Calculated properties

compound  case  method  remark  result
interstitial O in a stack of amorphous HfO2 between TiN(001) electrodes with 5.2 more O per nm²  9.4 Å from the electrode's outer plane at interface 2, in the amorphous HfO2, 8.6×10¹³ per cm²  HSE06  one site in one model; includes a wider rearrangement of the stack; a lone defect's would differ; only one void was searched; not checked against measurements  formation energy at the electrode's Fermi level (against O2 molecules) -0.60 eV
hydrogen on oxygen's site in a stack of monoclinic HfO2(001) sandwiched between TaN(001) electrodes  2.3 Å from the electrode's outer plane at interface 1, at a site bonded to 2 Hf + 1 Ta, 7.5×10¹³ per cm²  PBEsol  one site in one model; the defect moves or rebonds away from this site; includes a wider rearrangement of the stack; not checked against measurements  formation energy at the electrode's Fermi level (against H2 molecules and O2 molecules) 5.03 eV